DFT results

[MACE-MPA-0 (machine-learned potential)] SnTaZrSe₆, isolated sheet: formation energy per atom = -0.81 eV/atom
[rev-vdW-DF2] WNbS₄ in No. 8: formation energy per atom = -1.09 eV/atom
[PBE+D4] In4B2As5P in P1 (remark: doubtful: it includes the strain energy of another functional's geometry): formation energy per atom = 0.02 eV/atom
[PET-OMat-S (machine-learned potential)] ordered TaSe₁.₂₅S₀.₇₅, isolated sheet: formation energy per atom = -0.91 eV/atom